First-principles data

compound, space group, functional, computed energy gap [eV]
ZnGa2SiSb4, P-42m, HSE06+D3, 0.32
Lu2 O1 Se2, Pnma, HSE06, 2.68